formula & symmetry & case & method & remark & result \\
\hline
amorphous Si₃N₄ with surface densities of 4.3 NH₂ and 4.3 NH per nm² & - & reaction N-H* + HfCp2Cl2 → N-Hf(C5H5)2Cl* + HCl (HfCp2Cl2 = dichlorobis(cyclopentadienyl)hafnium) at a full inhibitor layer of acetic acid (bound by AcOH + NH2* → C2H3O2* + NH3; 4.3 per nm²), surface cell area 1.16 nm² & HSE06-D3(BJ)//r2SCAN+rVV10 & not checked against measurements; a spectator ligand has slipped on or left its metal; its edge-sharing tetrahedra may be unusually reactive; one patch of a glass that a learned potential made; the slab has a lower form & reaction energy from the separated reactants to the adsorbed products 2.63 eV \\
SiHN(CH₃)₂ on Ni/Si-terminated NiSi(111) & - & - & r2SCAN+rVV10//rev-vdW-DF2 & the same calculation in rev-vdW-DF2 missed its lab check & energy of formation from CH₄(g), NH₃(g), SiH₄(g) and H₂(g) -0.02 eV \\
cobalt & P6₃/mmc & free-standing [0001] NW (diameter 0.58 nm), 10 atoms in one repeat length & DFT (PBEsol) & a lower magnetic state may have been missed & Fermi-level DOS per atom 1.56 states/(eV atom) \\
non-crystalline In–Ga–Zn oxide with [In]:[Ga]:[Zn] = 3:1:1 & - & O atom (neighbours Zn at 1.95 Å (which has 4 O), In at 2.08 Å (4 O), In at 2.20 Å (6 O), Zn at 2.22 Å (5 O); 2.69 Å from the defect) at an O vacancy holding one H (charge +1; as H on metal; the missing O was bonded to 1 In and 3 Zn; nearest metals In at 2.0 Å, Zn at 2.1 Å, Zn at 2.2 Å, Zn at 2.7 Å and Zn at 3.2 Å) & HSE06 ΔSCF on r2SCAN geometries & not checked against measurements; a learned potential made the glass; without the cell's charged background, about 0.2 eV higher per unit of positive charge & ΔE_B(O 1s) with respect to the pristine-film O average 0.09 eV \\
non-crystalline In–Ga–Zn oxide with [In]:[Ga]:[Zn] = 3:1:2 & - & O atom (bonded to 3 In and 1 Zn; to 4 In without the defect; 3.77 Å from the defect) at an O vacancy holding one H (charge +1; as H on metal; the missing O was bonded to 2 In and 2 Zn; nearest metals Zn at 1.8 Å, In at 2.1 Å, In at 2.5 Å, Zn at 2.6 Å and In at 3.1 Å) & LAK on r2SCAN geometries & such values missed their lab check; a learned potential made the glass & ¹⁷O quadrupole coupling constant (C_Q) 3.98 MHz \\
amorphous form of InGaZnO₄ & - & Ga atom (bonded to 4 O; 3.91 Å from the defect) at interstitial H (charge -1; as H on metal; nearest metals Zn at 1.6 Å, Zn at 1.8 Å, In at 2.7 Å, In at 2.7 Å and Zn at 3.2 Å) & DFT (r2SCAN) & such values missed their lab check; a learned potential made the glass; usually not the lowest form at this charge; includes a lasting rearrangement of the glass & NQCC C_Q for Ga-71 14.0 MHz; quadrupolar asymmetry 0.78 \\
Ga-substituted wurtzite Al₀.₆₇Sc₀.₃₃N (16.7% cation-site substitution) & - & (0001) thin film under 0% biaxial strain, one quasirandom Al₂₄Sc₁₆Ga₈N₄₈ supercell & r2SCAN+rVV10 & not checked against measurements & static dielectric constant perpendicular to c at fixed strain 9.73; static dielectric constant parallel to c at constant strain, ε_∥^S 13.05 \\
C on S's site beside C on S's site in the same plane in free-standing monolayer 2H-MoS2 & - & - & r2SCAN+rVV10+SOC & such values missed their lab check & (0/+) thermodynamic transition level above the valence band edge -0.30 eV; (0/+) thermodynamic transition level below the conduction band edge 2.03 eV; position of the +1/0 defect transition level relative to E_vac -6.43 eV; (-/0) thermodynamic transition level above the valence band edge 1.19 eV; (-/0) thermodynamic transition level below the conduction band edge 0.54 eV; position of the 0/-1 defect transition level relative to E_vac -4.94 eV \\
interstitial H₂ in a-In₂O₃ & - & averaged over sites neighbouring voids & DD-PBE0 & a learned potential made the glass; not checked against measurements & lowest single-hop diffusion barrier for H₂ (q = 0) 0.79 eV; lowest elementary-step barrier from H₂ to a metal-bound hydrogen atom and a hydroxyl group in the 0 charge state 0.39 eV \\
reaction I2* → 2 I* on Al-terminated γ-TiAl(110) & - & - & rev-vdW-DF2 & not checked against measurements & reaction energy with each species adsorbed separately -1.66 eV \\
isolated neutral Be–Br atom pair & - & lowest unrestricted SCF solution located & scalar-relativistic r2SCAN & - & N_α − N_β at R = 0.1 Å 1; N_α − N_β at R = 0.125 Å 1; N_α − N_β at R = 0.15 Å 1; N_α − N_β at R = 0.2 Å 1; N_α − N_β at R = 0.25 Å 1; N_α − N_β at R = 0.3 Å 1 \\
3C-SiC & F-43m & Bi on Si's site, charge +1 & DFT (r2SCAN) & - & Bi off-site displacement Δr 0.00 Å \\
InF₃(011̄2) surface & - & top In atom (originally bonded to 6 F) carrying 2 H (the surface has 2 F fewer), 1.17 nm² supercell & r2SCAN+rVV10 & a state may be metastable & In Bader charge 1.82 e; Q_Bader(ligands, total) -0.62 e; Δz(In), outward positive 0.32 Å; shortest In-surface bond distance, d_min 2.09 Å; number of surface bonds retained by the In atom 4 \\
cleavage of the AsH₂–O bond in gas-phase As(O)H₂ & - & - & r2SCAN-D4//ωB97X-D3(BJ) & not checked against measurements & bond strength (BDE, 0 K) 3.48 eV \\
SiHMe3 adsorbed on bare β-Ga2O3(010) & - & coverage 0.73 per nm², reacted: split into SiC3H9 (on O) and H (on Ga), 1 Si-H bond opened & ωB97M-V//r2SCAN+rVV10 & not checked against measurements; the surface is metastable, as it has a lower form; other products may be lower & reaction energy for chemisorption from the gas, with reaction at the surface (negative = exothermic) -3.15 eV \\
free-standing (110) slab of polar orthorhombic (Pca21) ZrO₂ with 8 cation layers & - & polar axis ∥ c, double-sided H₂O adsorption at 3 per 37 Å² per face & one-shot HSE06 on r2SCAN+rVV10 orbitals and geometries & not checked against measurements; sensitive to the arrangement of H; the k-mesh can miss a band edge & E_vac − E_CBM(bulk) averaged over both faces 1.01 eV \\
wurtzite Al0.67Sc0.33N with Lu on 16.7% of the cation sites & - & stress-free, one quasi-random Al24Sc16Lu8N48 cell, single domain & DFT (PBEsol) & the same calculation in r2SCAN+rVV10 missed its lab check & piezo coefficient d33 86.4 pm/V; piezo coefficient d31 -30.0 pm/V; piezo coefficient d15 -1.7 pm/V; film piezoelectric modulus d33,f under substrate clamping, along c 26.17 pm/V \\
hexafluorobutadiene adsorbed on bare Si(100), with buckled dimers (p(2×2)) & - & non-dissociative adsorption, θ = 0.85 nm⁻² & rev-vdW-DF2//r2SCAN+rVV10 & the same calculation in r2SCAN+rVV10 missed its lab check & adsorption energy E_ads (negative = exothermic) -3.01 eV \\
aqueous-phase scission of the gallium–oxygen bond in Ga(OH)F(H₂O)-OGa(OH)₂(H₂O) (a molecular model for Ga₂O₃) by H₃PO₄ & - & with 3 more explicit water molecules and 1 mol dm⁻³ etchant, entering group attaches to the metal first, not the most favourable route found & ωB97M-V/C-PCM//B3LYP-D4 & this method missed its lab check; the metal has fewer neighbors than in many solids, so may react far more easily than its film; the metal may hold too few waters; ωB97M-V's barriers on metals are below measured ones; forms with a further bridge, which can be much lower, were left out & ΔG‡ at 25 °C (maximum rise in G from the reactants or any prior minimum) 55.9 kJ/mol \\
amorphous Al2O3 between TaN(001) electrodes with 4.8 more O per nm² & - & O atom (bonded to 4 Al at 1.82 to 1.96 Å; 4.3 Å into the amorphous Al2O3 from the electrode's outer plane) in a stack & LAK ΔSCF on r2SCAN geometries & atoms' shifts narrowly missed their lab check; one small model of the interface; the stack has a lower, rebuilt form; the oxide's binding energies are probably too high & E_B(O 1s) relative to E_F, calibrated to one measured peak 532.00 eV \\
interstitial O₂ molecule in amorphous In-Ga-Zn oxide (In:Ga:Zn = 10:1:1) & - & at a site beside a void where it rests at charge 0 as a triplet O2 molecule, with O bonded to In at 2.54 Å, and O bonded to Zn at 2.39 Å & HISS & a learned potential made the glass; not checked against measurements, and a related check on crystals missed; one site in one model & (2-/0) thermodynamic transition level below the conduction band edge 0.91 eV; (-/0) thermodynamic transition level below the conduction band edge 1.22 eV; (2-/-) thermodynamic transition level below the conduction band edge 0.60 eV \\
purple plague & Fm3̄m & O at an interstitial site (Oᵢ), most favorable site, O 2-fold coordinated to Al, μ_O referenced to H₂O consumed and H₂ formed & PBEsol on rescaled r2SCAN geometries & not checked against measurements & heat of solution without zero-point correction 0.99 eV; heat of solution with the ZPE correction calculated in r2SCAN 0.76 eV \\
atomic bromine (one atom) on a freestanding monolayer h-BN nanosheet with a single N-site vacancy & - & the relaxed defect's two sides differ, and one is called the upper & HSE06-D3(BJ) on r2SCAN+rVV10 geometries & barely checked against measurements & E_b (most stable site, vs. free atom, positive when bound) 4.08 eV; energy relative to ½ Br2 (at its deepest site) -2.93 eV; energy relative to an adatom on the pristine sheet (at its deepest site) -3.65 eV \\
Co at the Rh(111)/TaN(0001) coincidence interface with Ta-terminated WC-type TaN & - & solute at the most compressed of the Rh sites, 1.00 nm² of interface per solute, matching 16:13 surface unit cells, rotated 13.9°, TaN at 1.5% and 1.5% strain & DFT (r2SCAN) & not checked against measurements; an idealized interface, with no sites tried inside the TaN & solute segregation energy, referenced to a substitutional site in bulk Rh (negative values favour segregation) -0.03 eV \\